Simulation summary

formula	space group	theory	remark	result
Pnma PtSi(011) on P3121 BaZnO2(10-10)	-	r2SCAN+rVV10	-	shortest distance across 1.65 Å; interface dipole 2.99 eV
orthorhombic Pt3Ge2 (001)/orthorhombic FeAl6 (001) junction	-	r2SCAN+rVV10	-	work of separation 3.36 J/m²; shortest distance across 2.40 Å; contact potential 0.857 eV
monoclinic In6S7 (100)/cubic ZnSe (110) junction	-	r2SCAN+rVV10	-	work of separation 0.580 J/m²; shortest distance across 2.28 Å; interface dipole -0.0853 eV
cubic LaRh2 (110)/tetragonal CuAlSe2 (110) junction	-	r2SCAN+rVV10	this method failed a lab check: work of separation	work of separation 1.87 J/m²
interface of β-Al0.75In0.5Ga0.75O3 with β-Al1.5In0.25Ga0.25O3 on β-Ga2O3(001)	-	a dielectric-dependent hybrid + SOC	this method failed a lab check: barrier for holes	hole barrier from the first layer into the second 0.407 eV
hexagonal YGa2 (10-11)/rhombohedral MgCN2 (01-12) junction	-	r2SCAN+rVV10	-	shortest distance across 2.36 Å; interface dipole 1.12 eV
face-centered cubic Pt (110)/cubic HfO2 (110) junction, lattice match 4	-	r2SCAN+rVV10	this method failed a lab check: work of separation	work of separation 1.69 J/m²
CuZn3	#194	r²SCAN	-	volume 13.1 Å³ per atom
gupeiite (triiron silicide)	-	r²SCAN	-	bulk modulus 175 GPa
cubic NaBr (110)/monoclinic As2S3 (010) junction	-	r2SCAN+rVV10	-	work of separation 0.258 J/m²; shortest distance across 3.02 Å; interface dipole 0.278 eV
Fd-3m MgCu2(111) on P4/mmm Ca3BN3(110)	-	r2SCAN+rVV10	-	shortest distance across 2.04 Å; interface dipole 1.14 eV
vertical PtSe2/WSSe heterostructure of monolayers	-	r2SCAN+rVV10	-	binding energy 16.2 meV/Å²; spacing 3.50 Å; interface dipole 0.108 eV
Cmcm ScGe(010) on Fm-3m TiN(100)	-	r2SCAN+rVV10	-	work of separation 1.40 J/m²; shortest distance across 2.19 Å; contact potential 0.000712 eV
film of trigonal TiS2 (0001) on PuBr3-type DyCl3 (021)	-	r2SCAN+rVV10 with HSE06 band edges	4f levels left out	valence offset (film less substrate) 2.50 eV; conduction offset (film less substrate) -1.67 eV
hexagonal Nb4AlC3 (0001)/monoclinic Bi2Se3O10 (110) junction, lattice match 2	-	r2SCAN+rVV10	-	shortest distance across 1.92 Å; interface dipole -0.146 eV
film of monoclinic TiS3 (001) on cubic SrO (100)	-	r2SCAN+rVV10 with HSE06 band edges	-	valence offset (film less substrate) -0.115 eV; conduction offset (film less substrate) -3.80 eV
Immm CsO(010) on F-43m AlSb(110)	-	r2SCAN+rVV10	-	work of separation 0.613 J/m²; shortest distance across 1.77 Å; interface dipole -1.77 eV
cubic CuI (110)/cubic BaSnO3 (110) junction, lattice match 4	-	r2SCAN+rVV10	-	work of separation 0.498 J/m²; shortest distance across 1.92 Å; interface dipole 0.196 eV
cubic TiN (100)/tetragonal Ca4As2O (001) junction	-	r2SCAN+rVV10	-	shortest distance across 2.52 Å; interface dipole 0.231 eV
orthorhombic YSi (010)/orthorhombic AlTaO4 (001) junction	-	r2SCAN+rVV10	-	shortest distance across 2.20 Å; interface dipole -1.75 eV
Fm-3m Ag(100) on Fm-3m SrTe(100)	-	r2SCAN+rVV10	-	shortest distance across 3.05 Å; interface dipole 1.17 eV
ML MoSSe (Se side down) supported on NiSi2 (110)	-	r2SCAN+rVV10 with HSE06 band edges	this method failed a lab check: a barrier's change between two contacts, against spectra	electron barrier 1.20 eV; hole barrier 0.744 eV
P3121 BaZnO2(01-12) on P63/mmc AgAlO2(10-10)	-	r2SCAN+rVV10	-	work of separation 1.14 J/m²; shortest distance across 1.85 Å; interface dipole -1.31 eV
Ga4SbAs3	#215	r2SCAN+rVV10	-	net magnetic moment 0.00 μB per atom